DFT results

| crystal | symmetry | functional | result |
|---|---|---|---|
| Nb2MoSi2 | P4/mbm | r²SCAN | elastic stiffness constant C33 308.7 GPa; elastic stiffness constant C44 154.9 GPa; Hill-averaged Poisson ratio 0.249; polycrystalline longitudinal elastic wave velocity vl 7.305 km s⁻¹; S-wave velocity of the polycrystalline material 4.225 km s⁻¹; θD^el 562.2 K |
| ScRu2CoGa4 | R-3m | GGA-PBEsol | elastic stiffness constant C33 201.6 GPa; elastic stiffness constant C44 67.56 GPa; Hill-averaged Poisson ratio 0.339; polycrystalline longitudinal elastic wave velocity vl 5.220 km s⁻¹; S-wave velocity of the polycrystalline material 2.578 km s⁻¹; θD^el 358.5 K |
| YTi2Ni9 | R-3m | GGA-PBEsol | elastic stiffness constant C33 335.7 GPa; elastic stiffness constant C44 65.95 GPa; maximum phonon frequency at Γ (simulation cell) 401.3 cm-1; Hill-averaged Poisson ratio 0.318; polycrystalline longitudinal elastic wave velocity vl 6.088 km s⁻¹; S-wave velocity of the polycrystalline material 3.143 km s⁻¹ |
| BaPd2Ga | P63/mmc | GGA-PBEsol | elastic stiffness constant C33 82.02 GPa; elastic stiffness constant C44 12.62 GPa; Hill-averaged Poisson ratio 0.345; polycrystalline longitudinal elastic wave velocity vl 3.390 km s⁻¹; S-wave velocity of the polycrystalline material 1.651 km s⁻¹; θD^el 194.5 K |